Simulation summary

Formula; Space group; Method; Result
CaYMg14; P4/mmm; r2SCAN; "small-sphere absorption in water over the 400–700 nm range 13 μm²/μm³; small-sphere absorption in water over the 700–1350 nm range 2.2 μm²/μm³"
La2MoN4; P2_1/c; r2SCAN shifted to the HSE06 gap; "refractive index at 589 nm at 6° to the c axis 2.82; index of refraction at 589 nm approximately perpendicular to the bc-plane 2.94; nb(589 nm) 2.99"
SrHoCuS3; Cmcm; r2SCAN; average volume per atom 21.6 Å³ per atom
Li2CaCeTe4; P2/m; r2SCAN+rVV10; "energy above the convex hull 91 meV per atom; E_coh per atom 3.88 eV per atom; theoretical density 5.01 g/cc; heat of formation with spin-orbit effects included -1.402 eV per atom"